Computed values

When the gas-phase addition WO2Cl2 + H2 → WH(O)(OH)Cl2 is calculated with transition-state theory with Eckart tunneling on r2SCAN-D4//ωB97X-D3(BJ) (remark: not checked against measurements; may be far slower at low pressure), the log10 of the rate constant in cm³ molecule⁻¹ s⁻¹ (100 °C, high-pressure limit) is -31.3, the log10 of the rate constant in cm³ molecule⁻¹ s⁻¹ (200 °C, high-pressure limit) is -27.5, the log10 of the rate constant in cm³ molecule⁻¹ s⁻¹ (300 °C, high-pressure limit) is -24.8 and the log10 of the rate constant in cm³ molecule⁻¹ s⁻¹ (400 °C, high-pressure limit) is -22.9.
When the gas-phase formation of SiBr3NHNH2 and HBr from SiBr4 and N2H4 by protonolysis is calculated with transition-state theory with Eckart tunneling on ωB97M-V//ωB97X-D3(BJ) (remark: this method missed its lab check on rates), the log10 of the rate constant in cm³ molecule⁻¹ s⁻¹ (100 °C, high-pressure limit) is -19.5, the log10 of the rate constant in cm³ molecule⁻¹ s⁻¹ (200 °C, high-pressure limit) is -18.4, the log10 of the rate constant in cm³ molecule⁻¹ s⁻¹ (300 °C, high-pressure limit) is -17.7 and the log10 of the rate constant in cm³ molecule⁻¹ s⁻¹ (400 °C, high-pressure limit) is -17.2.
When the gas-phase insertion GeCl4 + SiCl2 → GeCl3SiCl3 is calculated with transition-state theory with Eckart tunneling on PBE0-D3(BJ)//ωB97X-D3(BJ) (remark: the same calculation in ωB97M-V missed its lab check on rates; may be far slower at low pressure), the log10 of the rate constant in cm³ molecule⁻¹ s⁻¹ (100 °C, high-pressure limit) is -17.0, the log10 of the rate constant in cm³ molecule⁻¹ s⁻¹ (200 °C, high-pressure limit) is -16.5, the log10 of the rate constant in cm³ molecule⁻¹ s⁻¹ (300 °C, high-pressure limit) is -16.2 and the log10 of the rate constant in cm³ molecule⁻¹ s⁻¹ (400 °C, high-pressure limit) is -15.9.
We ran transition-state theory with Eckart tunneling on PW6B95-D3(BJ)//ωB97X-D3(BJ) on the metathesis reaction TiF4 + SiH2Cl2 → TiClF3 + SiH2ClF in the gas phase (remark: not checked against measurements) and found that its log10 of the rate constant in cm³ molecule⁻¹ s⁻¹ (100 °C, high-pressure limit) is -22.7, its log10 of the rate constant in cm³ molecule⁻¹ s⁻¹ (200 °C, high-pressure limit) is -20.9, its log10 of the rate constant in cm³ molecule⁻¹ s⁻¹ (300 °C, high-pressure limit) is -19.7 and its log10 of the rate constant in cm³ molecule⁻¹ s⁻¹ (400 °C, high-pressure limit) is -18.8.
We ran transition-state theory with Eckart tunneling on PW6B95-D3(BJ)//ωB97X-D3(BJ) on the metathesis reaction SiH(CH3)3 + SiH2Cl2 → SiCl(CH3)3 + SiH3Cl in the gas phase (remark: not checked against measurements) and found that its log10 of the rate constant in cm³ molecule⁻¹ s⁻¹ (100 °C, high-pressure limit) is -33.7, its log10 of the rate constant in cm³ molecule⁻¹ s⁻¹ (200 °C, high-pressure limit) is -29.6, its log10 of the rate constant in cm³ molecule⁻¹ s⁻¹ (300 °C, high-pressure limit) is -26.8 and its log10 of the rate constant in cm³ molecule⁻¹ s⁻¹ (400 °C, high-pressure limit) is -24.9.
When the gas-phase silylation Pt(CH3)3Cp + SiH4 → Pt(SiH3)(CH3)3 + CpH is calculated with transition-state theory with Eckart tunneling on PBE0-D3(BJ)//ωB97X-D3(BJ) (remark: not checked against measurements), the log10 of the rate constant in cm³ molecule⁻¹ s⁻¹ (100 °C, high-pressure limit) is -30.5, the log10 of the rate constant in cm³ molecule⁻¹ s⁻¹ (200 °C, high-pressure limit) is -27.1, the log10 of the rate constant in cm³ molecule⁻¹ s⁻¹ (300 °C, high-pressure limit) is -24.9 and the log10 of the rate constant in cm³ molecule⁻¹ s⁻¹ (400 °C, high-pressure limit) is -23.2.
When the gas-phase reaction Si(CH3)2(N(CH3)2)2 + SiF(OSiH3)3 → SiF(CH3)2(N(CH3)2) + Si(OSiH3)3(N(CH3)2) (second reactant: a molecular model of a fluoride; surface modeled: silica) is calculated with transition-state theory with Eckart tunneling on PBE0-D3(BJ)//ωB97X-D3(BJ) (remark: not checked against measurements), the log10 of the rate constant in cm³ molecule⁻¹ s⁻¹ (100 °C, high-pressure limit) is -28.6, the log10 of the rate constant in cm³ molecule⁻¹ s⁻¹ (200 °C, high-pressure limit) is -26.3, the log10 of the rate constant in cm³ molecule⁻¹ s⁻¹ (300 °C, high-pressure limit) is -24.8 and the log10 of the rate constant in cm³ molecule⁻¹ s⁻¹ (400 °C, high-pressure limit) is -23.7.
When the gas-phase formation of BCl2OOH and HCl from BCl3 and H2O2 by protonolysis is calculated with transition-state theory with Eckart tunneling on r2SCAN-D4//ωB97X-D3(BJ) (remark: the same calculation in ωB97M-V missed its lab check on rates), the log10 of the rate constant in cm³ molecule⁻¹ s⁻¹ (100 °C, high-pressure limit) is -18.3, the log10 of the rate constant in cm³ molecule⁻¹ s⁻¹ (200 °C, high-pressure limit) is -17.4, the log10 of the rate constant in cm³ molecule⁻¹ s⁻¹ (300 °C, high-pressure limit) is -16.7 and the log10 of the rate constant in cm³ molecule⁻¹ s⁻¹ (400 °C, high-pressure limit) is -16.2.
We ran transition-state theory with Eckart tunneling on PBE0-D3(BJ)//ωB97X-D3(BJ) on the gas-phase reaction Ru(tmm)(CO)2 + Si(OH)(NH2)3 → RuH(OSi(NH2)3)(tmm)(CO)2 (second reactant: a molecular model of a silanol on nitride; surface modeled: silicon nitride; tmm: trimethylenemethane) (remark: not checked against measurements; in ωB97M-V at 300 °C it's limited by the product's own Gibbs energy, so only an upper bound; the pair has a much lower bound form, so the molecule may stay on the site instead; the new group bends back onto the metal, which a surface may not allow; a species has a lower, rearranged form; needs a change of spin, so may be far slower; a species is a high-lying triplet, not what would really form) and found that its log10 of the rate constant in cm³ molecule⁻¹ s⁻¹ (100 °C, singlet path, high-pressure limit) is -28.2, its log10 of the rate constant in cm³ molecule⁻¹ s⁻¹ (200 °C, singlet path, high-pressure limit) is -25.6, its log10 of the rate constant in cm³ molecule⁻¹ s⁻¹ (300 °C, singlet path, high-pressure limit) is -23.9 and its log10 of the rate constant in cm³ molecule⁻¹ s⁻¹ (400 °C, singlet path, high-pressure limit) is -22.7.
We ran transition-state theory with Eckart tunneling on ωB97M-V//ωB97X-D3(BJ) on the gas-phase reaction MoH2Cp2 + cyclo[OSiH2OSiH2OSiH2] → MoH(OSiH2OSiH2OSiH3)Cp2 (second reactant: a molecular model of a siloxane ring of three Si; surface modeled: silica) (remark: not checked against measurements; part of the path wasn't followed, so the barrier may be higher) and found that its log10 of the rate constant in cm³ molecule⁻¹ s⁻¹ (100 °C, high-pressure limit) is -43.3, its log10 of the rate constant in cm³ molecule⁻¹ s⁻¹ (200 °C, high-pressure limit) is -37.3, its log10 of the rate constant in cm³ molecule⁻¹ s⁻¹ (300 °C, high-pressure limit) is -33.4 and its log10 of the rate constant in cm³ molecule⁻¹ s⁻¹ (400 °C, high-pressure limit) is -30.6.
When the gas-phase protolysis MoH2Cp2 + HI → MoH2CpI + CpH is calculated with transition-state theory with Eckart tunneling on r2SCAN-D4//ωB97X-D3(BJ) (remark: the same calculation in ωB97M-V missed its lab check on rates), the log10 of the rate constant in cm³ molecule⁻¹ s⁻¹ (100 °C, high-pressure limit) is -23.9, the log10 of the rate constant in cm³ molecule⁻¹ s⁻¹ (200 °C, high-pressure limit) is -21.3, the log10 of the rate constant in cm³ molecule⁻¹ s⁻¹ (300 °C, high-pressure limit) is -19.9 and the log10 of the rate constant in cm³ molecule⁻¹ s⁻¹ (400 °C, high-pressure limit) is -18.9.
When the homogeneous gas reaction WOCl4 + BCl3 → W(BCl2O)Cl5 (addition route) is calculated with transition-state theory with Eckart tunneling on PW6B95-D3(BJ)//ωB97X-D3(BJ) (remark: not checked against measurements; may be far slower at low pressure), the log10 of the rate constant in cm³ molecule⁻¹ s⁻¹ (100 °C, high-pressure limit) is -21.5, the log10 of the rate constant in cm³ molecule⁻¹ s⁻¹ (200 °C, high-pressure limit) is -20.1, the log10 of the rate constant in cm³ molecule⁻¹ s⁻¹ (300 °C, high-pressure limit) is -19.2 and the log10 of the rate constant in cm³ molecule⁻¹ s⁻¹ (400 °C, high-pressure limit) is -18.5.
When the gas-phase ligand exchange TiCl4 + SiH(CH3)3 → TiHCl3 + SiCl(CH3)3 is calculated with transition-state theory with Eckart tunneling on CCSD(T)//ωB97X-D3(BJ) (remark: not checked against measurements; its basis overbinds saddles with such heavy atoms, so the barrier is probably too low), the log10 of the rate constant in cm³ molecule⁻¹ s⁻¹ (100 °C, high-pressure limit) is -28.6, the log10 of the rate constant in cm³ molecule⁻¹ s⁻¹ (200 °C, high-pressure limit) is -25.5, the log10 of the rate constant in cm³ molecule⁻¹ s⁻¹ (300 °C, high-pressure limit) is -23.5 and the log10 of the rate constant in cm³ molecule⁻¹ s⁻¹ (400 °C, high-pressure limit) is -22.1.
When gas-phase silyl group transfer between Al(CH3)3 and SiH4 producing Al(SiH3)(CH3)2 and CH4 is calculated with transition-state theory with Eckart tunneling on PW6B95-D3(BJ)//ωB97X-D3(BJ) (remark: not checked against measurements), the log10 of the rate constant in cm³ molecule⁻¹ s⁻¹ (100 °C, high-pressure limit) is -29.5, the log10 of the rate constant in cm³ molecule⁻¹ s⁻¹ (200 °C, high-pressure limit) is -26.1, the log10 of the rate constant in cm³ molecule⁻¹ s⁻¹ (300 °C, high-pressure limit) is -23.7 and the log10 of the rate constant in cm³ molecule⁻¹ s⁻¹ (400 °C, high-pressure limit) is -21.9.
We ran transition-state theory with Eckart tunneling on r2SCAN-D4//ωB97X-D3(BJ) on the gas-phase reaction Hf(MeCp)2(CH3)2 + B(OH)(OSiH3)2 → Hf(OB(OSiH3)2)(MeCp)(CH3)2 + MeCpH (second reactant: a molecular model of boron's hydroxyl; surface modeled: silica; MeCpH: 1-methylcyclopentadiene) (remark: not checked against measurements; part of the path wasn't followed, so the barrier may be higher) and found that its log10 of the rate constant in cm³ molecule⁻¹ s⁻¹ (100 °C, high-pressure limit) is -24.5, its log10 of the rate constant in cm³ molecule⁻¹ s⁻¹ (200 °C, high-pressure limit) is -22.8, its log10 of the rate constant in cm³ molecule⁻¹ s⁻¹ (300 °C, high-pressure limit) is -21.7 and its log10 of the rate constant in cm³ molecule⁻¹ s⁻¹ (400 °C, high-pressure limit) is -20.9.
When the gas-phase reaction Hf(N(CH3)2)3Cp + cyclo[NHSiH2NHSiH2] → Hf(cyclo[NSiH2NHSiH2])(N(CH3)2)2Cp + HN(CH3)2 (second reactant: a molecular model of a silazane ring of two Si; surface modeled: silicon nitride) is calculated with transition-state theory with Eckart tunneling on PBE0-D3(BJ)//ωB97X-D3(BJ) (remark: not checked against measurements; a structure keeps a stray imaginary mode), the log10 of the rate constant in cm³ molecule⁻¹ s⁻¹ (100 °C, high-pressure limit) is -17.5, the log10 of the rate constant in cm³ molecule⁻¹ s⁻¹ (200 °C, high-pressure limit) is -17.3, the log10 of the rate constant in cm³ molecule⁻¹ s⁻¹ (300 °C, high-pressure limit) is -17.1 and the log10 of the rate constant in cm³ molecule⁻¹ s⁻¹ (400 °C, high-pressure limit) is -17.0.
We ran transition-state theory with Eckart tunneling on PW6B95-D3(BJ)//ωB97X-D3(BJ) on the abstraction SiHCl3(g) + CF3(g) → SiCl3(g) + CHF3(g) and found that its log10 of the rate constant in cm³ molecule⁻¹ s⁻¹ (100 °C, high-pressure limit) is -15.3, its log10 of the rate constant in cm³ molecule⁻¹ s⁻¹ (200 °C, high-pressure limit) is -15.0, its log10 of the rate constant in cm³ molecule⁻¹ s⁻¹ (300 °C, high-pressure limit) is -14.7 and its log10 of the rate constant in cm³ molecule⁻¹ s⁻¹ (400 °C, high-pressure limit) is -14.5.
When the gas-phase silylation Mo((CH3)3CN)2(N(CH3)2)2 + SiH4 → Mo((CH3)3CN)2(N(CH3)2)(SiH3) + HN(CH3)2 is calculated with transition-state theory with Eckart tunneling on PBE0-D3(BJ)//ωB97X-D3(BJ) (remark: not checked against measurements), the log10 of the rate constant in cm³ molecule⁻¹ s⁻¹ (100 °C, high-pressure limit) is -29.9, the log10 of the rate constant in cm³ molecule⁻¹ s⁻¹ (200 °C, high-pressure limit) is -26.5, the log10 of the rate constant in cm³ molecule⁻¹ s⁻¹ (300 °C, high-pressure limit) is -24.2 and the log10 of the rate constant in cm³ molecule⁻¹ s⁻¹ (400 °C, high-pressure limit) is -22.6.
We ran transition-state theory with Eckart tunneling on PW6B95-D3(BJ)//ωB97X-D3(BJ) on the gas-phase formation of Al(CH3)2(OOH) and H2 from AlH(CH3)2 and H2O2 by protonolysis (remark: the same calculation in ωB97M-V missed its lab check on rates; overstated, as the saddle lies below the reactants) and found that its log10 of the rate constant in cm³ molecule⁻¹ s⁻¹ (100 °C, high-pressure limit) is -11.5, its log10 of the rate constant in cm³ molecule⁻¹ s⁻¹ (200 °C, high-pressure limit) is -12.0, its log10 of the rate constant in cm³ molecule⁻¹ s⁻¹ (300 °C, high-pressure limit) is -12.3 and its log10 of the rate constant in cm³ molecule⁻¹ s⁻¹ (400 °C, high-pressure limit) is -12.5.
When the gas-phase reaction Hf(CH3O)3Cp + Si(OH)(CH3)(OSiH3)2 → Hf(OSi(CH3)(OSiH3)2)(CH3O)2Cp + CH3OH (second reactant: a molecular model of a silanol beside a methyl; surface modeled: a low-k organosilicate) is calculated with transition-state theory with Eckart tunneling on ωB97M-V//ωB97X-D3(BJ) (remark: not checked against measurements; overstated, as the saddle lies below the reactants), the log10 of the rate constant in cm³ molecule⁻¹ s⁻¹ (100 °C, high-pressure limit) is -12.5, the log10 of the rate constant in cm³ molecule⁻¹ s⁻¹ (200 °C, high-pressure limit) is -13.8, the log10 of the rate constant in cm³ molecule⁻¹ s⁻¹ (300 °C, high-pressure limit) is -14.6 and the log10 of the rate constant in cm³ molecule⁻¹ s⁻¹ (400 °C, high-pressure limit) is -15.2.
We ran transition-state theory with Eckart tunneling on PBE0-D3(BJ)//ωB97X-D3(BJ) on the gas-phase reaction Ir(Me-amd)(CO)2 + NH3 → IrH(Me-amd)(NH2)(CO)2 (Me-amd: N,N'-dimethylacetamidinate) (remark: the same calculation in ωB97M-V missed its lab check on rates; may be far slower at low pressure) and found that its log10 of the rate constant in cm³ molecule⁻¹ s⁻¹ (100 °C, high-pressure limit) is -33.7, its log10 of the rate constant in cm³ molecule⁻¹ s⁻¹ (200 °C, high-pressure limit) is -29.6, its log10 of the rate constant in cm³ molecule⁻¹ s⁻¹ (300 °C, high-pressure limit) is -26.8 and its log10 of the rate constant in cm³ molecule⁻¹ s⁻¹ (400 °C, high-pressure limit) is -24.7.
When the gas-phase reaction Hf(CH3O)3Cp + cyclo[OSiH2OSiH2OSiH2] → Hf(OSiH2OSiH2OSiH2(cyclo[CHCHCHCHCH]))(CH3O)3 (second reactant: a molecular model of a siloxane ring of three Si; surface modeled: silica) is calculated with transition-state theory with Eckart tunneling on PW6B95-D3(BJ)//ωB97X-D3(BJ) (remark: not checked against measurements), the log10 of the rate constant in cm³ molecule⁻¹ s⁻¹ (100 °C, high-pressure limit) is -34.0, the log10 of the rate constant in cm³ molecule⁻¹ s⁻¹ (200 °C, high-pressure limit) is -30.2, the log10 of the rate constant in cm³ molecule⁻¹ s⁻¹ (300 °C, high-pressure limit) is -27.7 and the log10 of the rate constant in cm³ molecule⁻¹ s⁻¹ (400 °C, high-pressure limit) is -25.9.
We ran transition-state theory with Eckart tunneling on PW6B95-D3(BJ)//ωB97X-D3(BJ) on the protonolysis reaction TiF4 + (CH3)2NNH2 → Ti(CH3N(CH3)NH)F3 + HF in the gas phase (remark: the same calculation in ωB97M-V missed its lab check on rates) and found that its log10 of the rate constant in cm³ molecule⁻¹ s⁻¹ (100 °C, high-pressure limit) is -18.5, its log10 of the rate constant in cm³ molecule⁻¹ s⁻¹ (200 °C, high-pressure limit) is -17.7, its log10 of the rate constant in cm³ molecule⁻¹ s⁻¹ (300 °C, high-pressure limit) is -17.1 and its log10 of the rate constant in cm³ molecule⁻¹ s⁻¹ (400 °C, high-pressure limit) is -16.7.
We ran transition-state theory with Eckart tunneling on PW6B95-D3(BJ)//ωB97X-D3(BJ) on the abstraction Al(CH3)2Cl(g) + H(g) → Al(CH3)2(g) + HCl(g) and found that its log10 of the rate constant in cm³ molecule⁻¹ s⁻¹ (100 °C, high-pressure limit) is -20.5, its log10 of the rate constant in cm³ molecule⁻¹ s⁻¹ (200 °C, high-pressure limit) is -18.4, its log10 of the rate constant in cm³ molecule⁻¹ s⁻¹ (300 °C, high-pressure limit) is -17.0 and its log10 of the rate constant in cm³ molecule⁻¹ s⁻¹ (400 °C, high-pressure limit) is -16.1.
We ran transition-state theory with Eckart tunneling on r2SCAN-D4//ωB97X-D3(BJ) on gas-phase ligand exchange between Si(CH3)3(N(CH3)2) and SiH2Cl2 to give SiCl(CH3)2(N(CH3)2) and SiH2ClCH3 (remark: not checked against measurements) and found that its log10 of the rate constant in cm³ molecule⁻¹ s⁻¹ (100 °C, high-pressure limit) is -41.6, its log10 of the rate constant in cm³ molecule⁻¹ s⁻¹ (200 °C, high-pressure limit) is -36.1, its log10 of the rate constant in cm³ molecule⁻¹ s⁻¹ (300 °C, high-pressure limit) is -32.5 and its log10 of the rate constant in cm³ molecule⁻¹ s⁻¹ (400 °C, high-pressure limit) is -30.0.
When the gas-phase reaction Ru(EtCp)(dmpd) + Si(OH)(NH2)3 → Ru(OSi(NH2)3)(dmpd) + EtCpH (second reactant: a molecular model of a silanol on nitride; surface modeled: silicon nitride; EtCpH: 1-ethylcyclopentadiene, dmpd: 2,4-dimethylpentadienyl) is calculated with transition-state theory with Eckart tunneling on r2SCAN-D4//ωB97X-D3(BJ) (remark: not checked against measurements; another of the model's groups binds in the highest saddle, which may lie too low; part of the path wasn't followed, so the barrier may be higher), the log10 of the rate constant in cm³ molecule⁻¹ s⁻¹ (100 °C, high-pressure limit) is -31.7, the log10 of the rate constant in cm³ molecule⁻¹ s⁻¹ (200 °C, high-pressure limit) is -28.7, the log10 of the rate constant in cm³ molecule⁻¹ s⁻¹ (300 °C, high-pressure limit) is -26.6 and the log10 of the rate constant in cm³ molecule⁻¹ s⁻¹ (400 °C, high-pressure limit) is -25.2.
When the metathesis reaction HfCl4 + SiH(CH3)3 → HfHCl3 + SiCl(CH3)3 in the gas phase is calculated with transition-state theory with Eckart tunneling on PW6B95-D3(BJ)//ωB97X-D3(BJ) (remark: not checked against measurements), the log10 of the rate constant in cm³ molecule⁻¹ s⁻¹ (100 °C, high-pressure limit) is -27.2, the log10 of the rate constant in cm³ molecule⁻¹ s⁻¹ (200 °C, high-pressure limit) is -24.5, the log10 of the rate constant in cm³ molecule⁻¹ s⁻¹ (300 °C, high-pressure limit) is -22.8 and the log10 of the rate constant in cm³ molecule⁻¹ s⁻¹ (400 °C, high-pressure limit) is -21.6.
We ran transition-state theory with Eckart tunneling on PW6B95-D3(BJ)//ωB97X-D3(BJ) on the gas-phase protolysis Rh(CH2CHCHCH2)Cp + HCOOH → Rh(CH2CHCHCH2)(HCOO) + CpH (remark: the same calculation in ωB97M-V missed its lab check on rates) and found that its log10 of the rate constant in cm³ molecule⁻¹ s⁻¹ (100 °C, high-pressure limit) is -31.4, its log10 of the rate constant in cm³ molecule⁻¹ s⁻¹ (200 °C, high-pressure limit) is -28.0, its log10 of the rate constant in cm³ molecule⁻¹ s⁻¹ (300 °C, high-pressure limit) is -25.7 and its log10 of the rate constant in cm³ molecule⁻¹ s⁻¹ (400 °C, high-pressure limit) is -24.0.
We ran transition-state theory with Eckart tunneling on r2SCAN-D4//ωB97X-D3(BJ) on the gas-phase ligand exchange SiHCl3 + SiH2Cl2 → SiCl4 + SiH3Cl (remark: not checked against measurements) and found that its log10 of the rate constant in cm³ molecule⁻¹ s⁻¹ (100 °C, high-pressure limit) is -39.6, its log10 of the rate constant in cm³ molecule⁻¹ s⁻¹ (200 °C, high-pressure limit) is -34.3, its log10 of the rate constant in cm³ molecule⁻¹ s⁻¹ (300 °C, high-pressure limit) is -30.9 and its log10 of the rate constant in cm³ molecule⁻¹ s⁻¹ (400 °C, high-pressure limit) is -28.4.
We ran transition-state theory with Eckart tunneling on CCSD(T)//ωB97X-D3(BJ) (ωB97X-V for some structures) on the gas-phase addition WOF4 + CH3OH → W(CH3O)(OH)F4 (remark: not checked against measurements; may be far slower at low pressure; its basis overbinds saddles with such heavy atoms, so the barrier is probably too low) and found that its log10 of the rate constant in cm³ molecule⁻¹ s⁻¹ (100 °C, high-pressure limit) is -21.6, its log10 of the rate constant in cm³ molecule⁻¹ s⁻¹ (200 °C, high-pressure limit) is -20.2, its log10 of the rate constant in cm³ molecule⁻¹ s⁻¹ (300 °C, high-pressure limit) is -19.2 and its log10 of the rate constant in cm³ molecule⁻¹ s⁻¹ (400 °C, high-pressure limit) is -18.4.
We ran transition-state theory with Eckart tunneling on PBE0-D3(BJ)//ωB97X-D3(BJ) on the gas-phase ligand exchange GeCl4 + SiH3N(CH3)2 → GeCl3N(CH3)2 + SiH3Cl (remark: not checked against measurements; part of the path wasn't followed, so the barrier may be higher) and found that its log10 of the rate constant in cm³ molecule⁻¹ s⁻¹ (100 °C, high-pressure limit) is -23.4, its log10 of the rate constant in cm³ molecule⁻¹ s⁻¹ (200 °C, high-pressure limit) is -21.8, its log10 of the rate constant in cm³ molecule⁻¹ s⁻¹ (300 °C, high-pressure limit) is -20.8 and its log10 of the rate constant in cm³ molecule⁻¹ s⁻¹ (400 °C, high-pressure limit) is -20.0.
We ran transition-state theory with Eckart tunneling on r2SCAN-D4//ωB97X-D3(BJ) on the gas-phase reaction Ru(chd)(CO)2 + Si(CH3)(OSiH3)3 → Ru(Si(OSiH3)3)(CH3)(chd)(CO)2 (second reactant: a molecular model of a methyl; surface modeled: a low-k organosilicate; chd: 1,3-cyclohexadiene) (remark: not checked against measurements) and found that its log10 of the rate constant in cm³ molecule⁻¹ s⁻¹ (100 °C, high-pressure limit) is -23.2, its log10 of the rate constant in cm³ molecule⁻¹ s⁻¹ (200 °C, high-pressure limit) is -21.9, its log10 of the rate constant in cm³ molecule⁻¹ s⁻¹ (300 °C, high-pressure limit) is -21.1 and its log10 of the rate constant in cm³ molecule⁻¹ s⁻¹ (400 °C, high-pressure limit) is -20.4.